WC run on cubic Cu₇Nb (Fm3̄m, no. 225) finished: density of states within about 0.2 eV of the Fermi energy = 0.792 states/eV per atom, spin polarisation near the Fermi level = 13.12 %, largest atomic spin magnetic moment = 0.586 μB